{"formula": "(Y, W) co-doped monoclinic Hf0.5Zr0.5O2 (P21/c) with 6.25% Y and 3.12% W on the cation sites", "case": "fully relaxed, single Zr15Hf14Y2WO64 SQS", "xc": "r²SCAN+rVV10", "effective coordination number of W": 6.2, "mean bond length at W sites [Å]": 1.966, "effective coordination number of O": 3.4, "mean bond length at O sites [Å]": 2.132}